Simulation summary

Within PBEsol, CuRh intermetallic (P-3m1) ((3,3) superlattice) is found to have a density of states N(E) averaged over approximately EF ± 0.4 eV of 0.891 states/eV per atom, a Drude plasma energy ħω_p averaged over directions of 6.765 eV, a basal-plane Drude plasma energy ħω_p of 7.015 eV, a free-carrier plasma energy in the c direction of 6.237 eV, a direction-averaged ρλ of 5.933 10⁻¹⁶ Ω m² and a bulk resistivity × MFP, basal plane of 5.270 10⁻¹⁶ Ω m².

Within HSE06, an ultrathin sheet of PtSSe (bilayer, 0° twist, Se atop S) is found to have a calculated minimum vertical band gap of 1.647 eV.

TaWMo2As2P2 (Pm) ((1,1) superlattice) was studied in r2SCAN, where its ΔHf equals -0.48 eV per atom.

Mn6Hg2CN (P4/mmm) was studied in PBE, where its volume equals 13.1 A^3/atom.

Within PBE+D3(BJ), Pt2SeSTe2 (P3m1) ((2,2) superlattice) is found to have a ΔHf of -0.39 eV per atom.

RuIrCo intermetallic (P3m1) was studied in LDA (remark: doubtful), where its net spin moment equals 0.29 Bohr magnetons per atom.

Within HSE06@PBE, an ultrathin sheet of platinic oxide (2L, θ = 180°, O atop O) is found to have a calculated bandgap of 3.05 eV.

Within B3LYP, ZnCdSeTe (Pmm2) ((1,1) superlattice) is found to have a calculated bandgap of 1.77 eV.

HfGeSi4C6 (P3m1) ((2,2) superlattice) was studied in PBE, where its direction-averaged hole mass mh (harmonic mean) equals 0.644 m0.

Within LDA, PbSnF2I2 (P4mm) (remark: doubtful: it includes the strain energy of another functional's geometry) is found to have a ΔHf of -1.66 eV per atom.

Hg2SeS (P3m1) was studied in MACE-MPA-0 (machine-learned potential), where its bulk modulus K equals 43 GPa.

Within PBE, Al3Ga3P2As2Sb2 (Pc) ((2,2) superlattice) is found to have a direction-averaged hole mass mh (harmonic mean) of 0.178 m0.